[PET-MAD-S 1.6 (machine-learned potential)] fluorite-type NiSi2, at 3 GPa: lowest optical phonon at the zone centre (negative if imaginary) = 335.4 cm⁻¹
[GGA-PBEsol] ZrWC2 (P-6m2, No. 187) (remark: without LO-TO splitting): highest zone-center phonon = 697 cm-1
[revPBE] LaZn (Pm-3m, No. 221): density of states within about 0.2 eV of the Fermi level = 1.006 states/eV per atom, mean Fermi velocity = 4.386 10⁵ m/s
[GGA-PBEsol] Ti3Nb2N5 (R-3m, No. 166), +0.8% biaxial strain in the (10-10) plane: density of states within about 0.2 eV of the Fermi level = 0.414 states/eV per atom, energy relative to the unstrained cell = 2.236 meV/atom, mean in-plane stress, positive in tension = 4.505 GPa
[MACE-MPA-0 (machine-learned potential)] MgCdHgSe3 (P3m1, No. 156), -0.8% biaxial strain in the (11-20) plane: volume = 29.2 Å³/atom
[EAM (force field)] FeCo6Pt (P4/mmm, No. 123), +0.75% biaxial strain in the (110) plane: energy relative to the unstrained cell = 1.022 meV/atom, mean in-plane stress, positive in tension = 1.924 GPa
[GGA-PBEsol] Hf3N2 (R3m, No. 160): density of states within about 0.2 eV of the Fermi level = 0.598 states/eV per atom
[SevenNet-l3i5 (machine-learned potential)] ordered Ta0.5Nb0.5Sb (Imm2, No. 44) (remark: doubtful: it relaxed to a cell whose proportions differ from the given one's by over 8%; without LO-TO splitting): highest zone-center phonon = 213 cm-1